formula  system  theory  d_Cl-Al (new bond, product) [Å]
α-AlF3(01-12) with one extra AlF3 formula unit  ligand transfer F* + SiCl(CH3)3 → Cl* + SiF(CH3)3, which hands Cl to the added Al atom (originally bonded to 5 F), lateral cell area of 1.92 nm²  r2SCAN+rVV10  2.06